DFT results

We ran transition-state theory on RPBE with r2SCAN+rVV10's prefactor on a single Au adatom on 3% biaxially tensile-strained Cu(110) (remark: not checked against measurements; the prefactor is assumed, and may be tenfold off) and found that its single-path rate of place exchange between adatom and surface atom at 25 °C is 770000 s⁻¹, its single-path rate of place exchange between adatom and surface atom at 100 °C is 1.4e+07 s⁻¹, its single-path rate of place exchange between adatom and surface atom at 250 °C is 3.8e+08 s⁻¹ and its single-path rate of place exchange between adatom and surface atom at 400 °C is 2.3e+09 s⁻¹.
We ran transition-state theory on PBEsol with r2SCAN+rVV10's prefactor on an aluminum adatom on tantalum (100) (remark: the same calculation in r2SCAN+rVV10 missed its lab check on barriers; the prefactor is assumed, and may be tenfold off) and found that its single-path rate of place exchange between adatom and surface atom at 25 °C is 9e-18 s⁻¹, its single-path rate of place exchange between adatom and surface atom at 100 °C is 9.2e-12 s⁻¹, its single-path rate of place exchange between adatom and surface atom at 250 °C is 6.6e-05 s⁻¹ and its single-path rate of place exchange between adatom and surface atom at 400 °C is 0.42 s⁻¹.
When a single Zr adatom on Al(100) is calculated with transition-state theory on r2SCAN+rVV10 (remark: this method missed its lab check on barriers; the prefactor is assumed, and may be tenfold off), the single-path rate of place exchange between adatom and surface atom at 25 °C is 1.6e+07 s⁻¹, the single-path rate of place exchange between adatom and surface atom at 100 °C is 1.9e+08 s⁻¹, the single-path rate of place exchange between adatom and surface atom at 250 °C is 3.1e+09 s⁻¹ and the single-path rate of place exchange between adatom and surface atom at 400 °C is 1.5e+10 s⁻¹.